Calculations on Hf$_{2}$ZrCrN$_{4}$ (space group Pmm2) with PBEsol yield a net spin moment of 0.32 μB per atom.

Calculations on PbTi$_{2}$SiO$_{8}$ (space group P3m1) with r²SCAN yield a V/N of 24.2 Å³ per atom.